TiNbF6 (space group Fm-3m, no. 225)
functional: DFT (r2SCAN)
largest single-site spin moment (m_max): 1.192 μB

SiGe (space group P3m1, no. 156)
functional: DFT (r2SCAN)
frequency of the lowest Γ-point optical mode (negative values denote imaginary frequencies): 61.81 cm^-1

InAl3P3Sb (space group P3m1, no. 156)
functional: LAK
cell volume per atom: 24.5 A^3/atom

Cd3SnS3Te (space group R3m, no. 160)
functional: WC
computed band gap Eg: 1.18 eV